First-principles data

Si(110):H with one Si–H bond per top-layer atom, reaction Si2H6 → SiH2(SiH3)* + H* (opening one of the surface's Si-Si bonds), lateral cell area 1.25 nm², under 10 Pa of gas / transition-state theory on ωB97M-V//r²SCAN+rVV10 (remark: r2SCAN+rVV10 missed its lab check on sticking probabilities; with estimated vibrations) / log10(k/s⁻¹) from the adsorbed state at 250 °C: -15.5
Cu3Au-type PtCu3 / RPBE + Boltzmann transport (remark: the same calculation in r2SCAN missed its lab check) / ρ_ph(295 K): 3.56 micro-ohm cm / ρ_ph(373 K): 4.51 micro-ohm cm / ρ_ph(673 K): 8.10 micro-ohm cm
wurtzite GaN with Ca on 16.7% of the cation sites and Nb on 8.33% of the cation sites, stress-free, one quasi-random Ga36Ca8Nb4N48 cell / r²SCAN+rVV10 / volume per cation site: 24.91 Å^3 / ratio of the c to the a lattice parameter: 1.598 / mean wurtzite u value: 0.3814
dissociation of adsorbed SiH2Cl2 into adsorbed SiH2Cl and Cl on Si/Ti-terminated C54 TiSi2(131) (a < b < c setting) / r²SCAN+rVV10//rev-vdW-DF2 (remark: not checked against measurements) / reaction energy with each species adsorbed separately: -1.28 eV
H(ads) on Rh(111) with an existing SiCl coverage of 7.0 nm⁻², lateral cell area: 1.01 nm² / r²SCAN+rVV10//rev-vdW-DF2 (remark: the same calculation in rev-vdW-DF2 missed its lab check on clean surfaces; the slab's lower magnetic state isn't used) / E_form (ref. H2(g)): -0.65 eV / adsorption energy difference from the bare surface (positive if weaker): -0.02 eV
amorphous In-Zn oxide (In:Zn = 2:1), O atom (bonded to 3 In and 1 Zn; to 4 In without the defect; 3.62 Å from the defect) at interstitial H (charge +1; as a hydroxyl; nearest metals Zn at 2.4 Å, In at 2.7 Å, In at 2.7 Å, Zn at 2.8 Å and In at 2.9 Å) / LAK on r²SCAN geometries (remark: such values missed their lab check; a learned potential made the glass; includes a lasting rearrangement of the glass) / ¹⁷O C_Q: -1.21 MHz
wurtzite ZnO with 50% Be on the cation sublattice, zero external stress, random alloy modelled by one Zn24Be24O48 SQS / r²SCAN+rVV10 / crystal density: 4.874 g cm⁻³ / effective polar phonon wavenumber perpendicular to c: 489 cm-1 / effective polar phonon frequency for E ∥ c: 485 cm-1
short-circuited metal-ferroelectric-metal capacitor of P4mm BaTiO3(001) with RuO2-terminated SrRuO3(001) as the metal, 17 cation planes thick, ending in BaO, cubic perovskite SrRuO3 strained to fit the film, abrupt single-domain model, with Ca in place of all the outermost cations at its top interface, polarized away from the top interface / r²SCAN+rVV10 (remark: not checked against measurements; sensitive to spin; a band edge is near the Fermi level in r2SCAN+rVV10, so carriers may spill into the film) / displacement field D in the middle of the film: 21.0 μC/cm²
a-Al2SiO5, reaction Si-O + NH3 → Si-NH2 + H-O of one molecule with one Si-O bond, for cleavage of one typical 1.57 Å bond between the Si under attack (bound to 4 O) and the departing O (bound to 1 Si and 1 Al, bond angle 162°) / r²SCAN+rVV10 (remark: not checked against measurements; a learned potential made the glass; other bonds change too; the search is unsure in glasses with a metal) / energy of the unreacted molecule adjacent to the bond vs. the isolated molecule and guest-free glass: -1.79 eV
beta-silicon nitride, nitrogen self-interstitial (N_{i}), spin-polarized, total moment 1 μB at charge state 0 and 0 μB at charge state -1, not the lowest-energy structure but a metastable one at charge state 0 / HISS (remark: such values missed their lab check) / lattice relaxation energy in charge state 0, starting from the relaxed structure of charge state -1: 1.65 eV / Huang–Rhys factor for lattice relaxation after the charge-state change -1 → 0, evaluated in charge state 0: 33 / effective vibrational energy ħΩ of the charge 0 state along the 0/-1 configuration coordinate: 45 meV / lattice relaxation energy in charge state -1, starting from the relaxed structure of charge state 0: 1.74 eV / Huang–Rhys factor for lattice relaxation after the charge-state change 0 → -1, evaluated in charge state -1: 30 / effective vibrational energy ħΩ of the charge -1 state along the 0/-1 configuration coordinate: 54 meV
amorphous InGaZnO4 of low density (5.24 g/cm³), In atom (bonded to 5 O; 3.95 Å from the defect) at interstitial H (charge -1; as a hydroxyl; nearest metals Ga at 2.4 Å, Zn at 2.8 Å, In at 2.9 Å, Ga at 3.0 Å and Ga at 3.2 Å) / HSE06 on r²SCAN geometries (remark: such values missed their lab check, which had only other elements; a learned potential made the glass; it may ionize in a larger cell; metals trap two of the electrons, and in HSE06 such forms are almost never as stable as charge +1; includes a lasting rearrangement of the glass) / ¹¹⁵In quadrupolar coupling constant C_Q: -242 MHz
aluminum (Fm-3m), substrate-free layer, 2.96 nm thick, parallel to the (110) plane, thickness of 21 atomic planes / PBEsol on rescaled r²SCAN geometries / N(E_F): 0.447 states/(eV atom)
amorphous hydrogenated silicon with 10 at.% hydrogen content (simulated as H12Si108), one HCl molecule, lowest-energy site in one cell, centered 2.2 Å from the nearest atom of the pristine glass, shortest H–H contact 2.34 Å / r²SCAN+rVV10 (remark: not checked against measurements; a learned potential made the glass; for the intact gas, which may also react with the glass) / energy of solution from the gas phase (negative if energetically favourable): 0.03 eV / ZPE correction to E_sol: 0.03 eV
B/Y co-substituted wurtzite AlN with cation-site fractions of 8.33% B and 8.33% Y, fully relaxed, single Al40B4Y4N48 SQS, single domain / HSE06 (remark: not checked against measurements) / elastic stiffness coefficient c11 (Voigt notation): 335 GPa / elastic stiffness coefficient c12 (Voigt notation): 130 GPa / elastic stiffness coefficient c13 (Voigt notation): 121 GPa / elastic stiffness coefficient c33 (Voigt notation): 325 GPa / elastic stiffness coefficient c44 (Voigt notation): 104 GPa
the gas-phase silylation Ti(CH3)Cl3 + Si2H6 → Ti(SiH3)(CH3)Cl2 + SiH3Cl / ωB97X-D3(BJ) / molar activation entropy from infinitely separated reactants along the singlet reaction path at 1 bar and 298 K: -176.7 J/(mol K) / ZPVE term in the enthalpy barrier for the singlet channel with respect to infinitely separated reactants: 9.7 kJ/mol
H-precovered Si(001)-(2×1), reaction site excepted, with one Ge atom as the nearest non-bonded top-layer neighbour of like type, reaction SiH2Cl2(g) → SiH2Cl* + Cl* (dissociative adsorption) at the two atoms of one dimer (bare Si and bare Si), lateral cell area of 2.36 nm² / r²SCAN+rVV10 / ZPE correction to the activation barrier, relative to the adsorbed state: -0.01 eV / zero-point energy correction to the transition-state energy relative to the separated reactants: 0.00 eV / zero-point energy correction to the adsorption energy before reaction: 0.01 eV / zero-point correction to ΔE_rxn, from the separated reactants to the product: 0.02 eV